At the r2SCAN+rVV10 level, C12H10BiCl3N2 (P-1, no. 2) shows a shortest H–C bond length of 1.08 angstrom, a shortest N–C bond length of 1.34 angstrom, a C–C nearest-neighbor distance of 1.35 angstrom, a shortest N–Bi bond length of 2.53 angstrom, a shortest Bi–Cl bond length of 2.56 angstrom and a shortest H–Cl bond length of 2.56 angstrom.
According to r2SCAN, Cu1 Li2 O2 (C2/m, no. 12) has a shortest Cu–O bond length of 1.96 angstrom and a shortest Li–O bond length of 1.96 angstrom.
At the r2SCAN+rVV10 level, Hg2 P4 Sr3 (C2/m, no. 12) shows a P–P nearest-neighbor distance of 2.23 angstrom, a shortest Hg–P bond length of 2.61 angstrom and a shortest Sr–P bond length of 3.09 angstrom.
According to r2SCAN, Cu1 Ir1 Rh1 Ta1 (F-43m, no. 216) has a shortest Ir–Cu bond length of 2.65 angstrom, a shortest Rh–Cu bond length of 2.65 angstrom and a shortest Ta–Rh bond length of 2.65 angstrom.